According to r2SCAN+rVV10, ZnGe2Br6 in C2/c has a density-of-states mass of conduction electrons of 3.7 mₑ, a N_c at room temperature of 1.8e+20 cm^-3, an energy difference between the first and second conduction bands of 0.00 eV, an effective mass of holes of 0.72 mₑ, a valence-band density-of-states effective mass of 1.2 mₑ and an effective density of states at the valence band edge at room temperature of 3.2e+19 cm^-3. At the r²SCAN level, SiPN3 in Cc shows a density-of-states mass of conduction electrons of 1.2 mₑ, a N_c at room temperature of 3.2e+19 cm^-3, an energy difference between the first and second conduction bands of 0.31 eV, an effective mass of holes of 2.0 mₑ, a valence-band density-of-states effective mass of 3.6 mₑ and an effective density of states at the valence band edge at room temperature of 1.7e+20 cm^-3. At the r2SCAN+U+rVV10 level, NaPbCrCl6 in P-31c shows a density-of-states mass of conduction electrons of 8.2 mₑ, a N_c at room temperature of 5.9e+20 cm^-3, an energy separation to the next conduction band of the same spin of 0.00 eV, an energy offset to the CBM of the other spin channel of 1.33 eV, an effective mass of holes of 6.9 mₑ and a valence-band density-of-states effective mass of 7.5 mₑ. At the r²SCAN level, Tl3In(AsO4)2 in C2/m shows a density-of-states mass of conduction electrons of 1.9 mₑ, a N_c at room temperature of 6.3e+19 cm^-3, an energy difference between the first and second conduction bands of 0.82 eV, an effective mass of holes of 1.7 mₑ, a valence-band density-of-states effective mass of 4.2 mₑ and an effective density of states at the valence band edge at room temperature of 2.1e+20 cm^-3.